Computed values

Calculations on the reaction Si(acac)2* + Hacac(g) → Si(acac)3* + H* (on O) at a top Si atom (originally bonded to 4 O) on amorphous SiO2 with 1.4 free OH per nm² (1.45 nm² cell) with rev-vdW-DF2//r2SCAN+rVV10 (remark: not checked against measurements; a state may be metastable; another Si also takes a fifth neighbour, which the equation doesn't show; crowded by its periodic images; one patch of a glass that a learned potential made; the site is in a strained three-membered ring; the surface is metastable, as it has a lower form) yield a ligand-uptake reaction energy of -0.53 eV.

Calculations on the reaction Y* + TMEDA(g) → Y(TMEDA)* (TMEDA = tetramethylethylenediamine) at a top Y atom (originally bonded to 3 O and 3 F) on F-terminated bixbyite Y2O3(111) (3.1 F nm⁻²) (1.94 nm² cell) with HSE06-D3(BJ)//r2SCAN+rVV10 (remark: not checked against measurements) yield a ligand-uptake reaction energy of -1.14 eV.